compound, space group, case, method, remark, volume [Å³/atom]
TlSe-type InGaSe₂, I4/mcm, "biaxial ε∥ = +2.4%, (001) plane", optPBE-vdW, -, 28.2
La₆Co₂Ni, P3̄1m, -, HSE06 hybrid DFT, -, 32.4
Na₂SiSe₃, Cmc2₁, -, r2SCAN meta-GGA, -, 27.7
Ba₃SrNi₄O₈, Imm2, uniaxial strain ε = -1% along [001], rigid-ion Morse (force field), doubtful: it relaxed to a cell whose proportions differ from the given one's by over 8%, 16.7